Computed values

[r2SCAN+D3(BJ)] orthorhombic Se2Si: electron band mass = 0.67 m_e
[PW91] ZnHgSSe in R3m: electron band mass = 0.04 m_e